Calculated properties

BaSiP2O8 in C2/m by DFT-r2SCAN → compression modulus 90 GPa
ordered Hf0.5Ti0.5Ge2 in Amm2 by DFT-r2SCAN → enthalpy of formation -0.4 eV per atom